DFT results

Formula	Case	Functional	Remark	Result
gas-phase proton-transfer reaction Ga(CH3)3 + HCl → Ga(CH3)2Cl + CH4	-	PW6B95-D3(BJ)//ωB97X-D3(BJ)	-	reaction enthalpy ΔH_r (298 K) -157.0 kJ/mol
gas-phase reaction Ge(iBu)Cl3 → GeHCl3 + Me2C=CH2	-	r2SCAN-D4//PBE0-D3(BJ)	not checked against measurements	ΔrH(298 K) 122.9 kJ/mol
gas-phase reaction TiCl4 + H2O → TiCl3(OH) + HCl	-	CCSD(T)//PBE0-D3(BJ)	not checked against measurements	ΔrH(298 K) 10.8 kJ/mol
gas-phase reaction AlMe2(NHiPr) → AlHMe2 + HN=CMe2	-	r2SCAN-D4//PBE0-D3(BJ)	not checked against measurements	ΔrH(298 K) 177.0 kJ/mol
gas-phase reaction SiI4 → SiI3 + I	-	CCSD(T)//PBE0-D3(BJ)	-	heat of reaction, ΔH, at 298 K 269.9 kJ/mol
gas-phase reaction Ge(NEt2)4 → Ge(NHEt)(NEt2)3 + C2H4	-	PBE0-D3(BJ)	not checked against measurements	ΔrH(298 K) 84.5 kJ/mol; reaction entropy ΔS_r (298 K, 1 bar) 181 J/(mol K)
the gas-phase reaction Zr(NHEt)(NMe2)3 → Zr(NH2)(NMe2)3 + C2H4	-	PBE0-D3(BJ)	not checked against measurements	ΔrH(298 K) 82.0 kJ/mol; reaction entropy ΔS_r (298 K, 1 bar) 169 J/(mol K)
gas-phase reaction Ru(cymene)(chd) → Ru(chd) + cymene	chd: 1,3-cyclohexadiene, cymene: p-cymene	CCSD(T)//PBE0-D3(BJ)	not checked against measurements	heat of reaction, ΔH, at 298 K 348.8 kJ/mol
gas-phase reaction Ir(hfac)(CO)2 → Ir(CO)2 + hfac	hfac: hexafluoroacetylacetonate	optB88-vdW//PBE0-D3(BJ)	not checked against measurements; spin-orbit coupling is treated only roughly	heat of reaction, ΔH, at 298 K 454.7 kJ/mol
gas-phase reaction BH2(OEt) → BH2(OH) + C2H4	-	PBE0-D3(BJ)	not checked against measurements	ΔrH(298 K) 76.2 kJ/mol; reaction entropy ΔS_r (298 K, 1 bar) 147 J/(mol K)
gas-phase reaction AsCl3 + H2O → AsCl2(OH) + HCl	-	ωB97M(2)//PBE0-D3(BJ)	not checked against measurements	ΔrH(298 K) 10.6 kJ/mol
the gas-phase reaction SiMe3(OMe) + NH3 → SiMe2(NH2)(OMe) + CH4	-	ωB97M-V//PBE0-D3(BJ)	-	ΔrH(298 K) -67.2 kJ/mol; G(products) − G(reactants) at 298 K and 1 bar -66 kJ/mol; G(products) − G(reactants) at 500 K and 1 bar -66 kJ/mol; G(products) − G(reactants) at 700 K and 1 bar -66 kJ/mol
the gas-phase reaction SeH(hmds) → Se + SiMe3(NHSiMe3)	hmds: bis(trimethylsilyl)amido	CCSD(T)//PBE0-D3(BJ)	not checked against measurements	ΔrH(298 K) 107.0 kJ/mol
vapor-phase oxidative addition (OA) step Ru(CH2CHCH2)2 + SiH2Cl2 → RuH(CH2CHCH2)2(SiHCl2)	-	PW6B95-D3(BJ)//ωB97X-D3(BJ)	the same calculation in ωB97M-V missed its lab check on transition metals' reaction enthalpies	reaction enthalpy ΔH_r (298 K) -176.8 kJ/mol
gas-phase ligand exchange MoH2Cp2 + AlH3 → MoH3Cp + AlH2Cp	-	PW6B95-D3(BJ)//ωB97X-D3(BJ)	not checked against measurements	reaction enthalpy ΔH_r (298 K) 244.5 kJ/mol
gas-phase reaction AlH2(OEt) → AlH3 + MeCHO	-	PBE0-D3(BJ)	not checked against measurements	ΔrH(298 K) 202.7 kJ/mol; reaction entropy ΔS_r (298 K, 1 bar) 140 J/(mol K)
the gas-phase reaction Ga(acac)3 + H2O → Ga(OH)(acac)2 + Hacac	acac: acetylacetonato	PBE0-D3(BJ)	not checked against measurements	ΔrH(298 K) 54.0 kJ/mol; reaction entropy ΔS_r (298 K, 1 bar) 65 J/(mol K)
the gas-phase silylation WOCl4 + Si2H6 → WO(SiH3)Cl3 + SiH3Cl	-	ωB97M-V//ωB97X-D3(BJ)	not checked against measurements	reaction enthalpy ΔH_r (298 K) -32.9 kJ/mol; reaction Gibbs free energy (T = 100 °C, p = 1 bar) -37.4 kJ/mol; reaction Gibbs free energy (T = 200 °C, p = 1 bar) -38.2 kJ/mol; reaction Gibbs free energy (T = 300 °C, p = 1 bar) -39.0 kJ/mol; reaction Gibbs free energy (T = 400 °C, p = 1 bar) -39.7 kJ/mol
the gas-phase reaction Nb(OiPr)5 + H2O → Nb(OH)(OiPr)4 + iPrOH	-	ωB97M(2)//PBE0-D3(BJ)	not checked against measurements	ΔrH(298 K) 12.8 kJ/mol
the gas-phase reaction CH2CHCHO → CH2CHCO + H	-	ωB97M(2)//PBE0-D3(BJ)	-	heat of reaction, ΔH, at 298 K 374.4 kJ/mol
the gas-phase oxidative addition Ir(Me-amd)(CO) + HCl → IrH(Me-amd)Cl(CO)	Me-amd: N,N'-dimethylacetamidinate	PBE0-D3(BJ)//ωB97X-D3(BJ)	the same calculation in ωB97M-V missed its lab check on transition metals' reaction enthalpies	reaction enthalpy ΔH_r (298 K) -214.9 kJ/mol
the gas-phase insertion ZnCl2 + SiCl2 → Zn(SiCl3)Cl	-	r2SCAN-D4//ωB97X-D3(BJ)	-	reaction enthalpy ΔH_r (298 K) -159.0 kJ/mol
the gas-phase ligand exchange Co(acac)2 + AlH3 → CoH(acac) + AlH2(acac)	acac: acetylacetonate	PBE0-D3(BJ)//ωB97X-D3(BJ)	not checked against measurements	reaction enthalpy ΔH_r (298 K) -68.9 kJ/mol
gas-phase reaction NbH3Cp2 → NbH3Cp + Cp	-	RPBE//PBE0-D3(BJ)	not checked against measurements	heat of reaction, ΔH, at 298 K 385.2 kJ/mol
the gas-phase reaction SiH3I → SiH3 + I	-	RPBE//PBE0-D3(BJ)	not checked against measurements	heat of reaction, ΔH, at 298 K 274.3 kJ/mol
gas-phase reaction Hf(CH3O)(MeCp)2(CH3) → Hf(cyclo[C(CH2)CHCHCHCH])(MeCp)(CH3) + CH3OH	-	ωB97M-V//PBE0-D3(BJ)	not checked against measurements	heat of reaction, ΔH, at 298 K 236.7 kJ/mol
gas-phase SiH4 oxidative addition at (acac)Rh(COD) forming (acac)RhH(SiH3)(COD)	acac: acetylacetonate, cod: 1,5-cyclooctadiene	PW6B95-D3(BJ)//ωB97X-D3(BJ)	the same calculation in ωB97M-V missed its lab check on transition metals' reaction enthalpies; a species has a lower, rearranged form	reaction enthalpy ΔH_r (298 K) 18.5 kJ/mol
gas-phase reaction Ru(EtCp)2 + Si(NH2)4 → Ru(NHSi(NH2)3)(EtCp) + EtCpH	second reactant: a molecular model of an amino group; surface modeled: silicon nitride; EtCpH: 1-ethylcyclopentadiene	r2SCAN-D4//ωB97X-D3(BJ)	not checked against measurements; the new group bends back onto the metal, which a surface may not allow	reaction enthalpy ΔH_r (298 K) 197.8 kJ/mol
exchange reaction TaI5(g) + AlH3(g) → TaHI4(g) + AlH2I(g)	-	PW6B95-D3(BJ)//ωB97X-D3(BJ)	not checked against measurements	reaction enthalpy ΔH_r (298 K) -45.7 kJ/mol
the gas-phase reaction TiF4 + SiH4 → TiHF3 + SiH3F	-	r2SCAN-D4//PBE0-D3(BJ)	not checked against measurements	ΔrH(298 K) 91.7 kJ/mol
exchange reaction Al(CH3)2Cl(g) + Zn(C2H5)2(g) → Al(C2H5)(CH3)2(g) + Zn(C2H5)Cl(g)	-	PW6B95-D3(BJ)//ωB97X-D3(BJ)	not checked against measurements	reaction enthalpy ΔH_r (298 K) 10.4 kJ/mol
exchange reaction MoCl4(g) + Si2H6(g) → MoHCl3(g) + SiH3SiH2Cl(g)	-	CCSD(T)//ωB97X-D3(BJ)	not checked against measurements	reaction enthalpy ΔH_r (298 K) 17.5 kJ/mol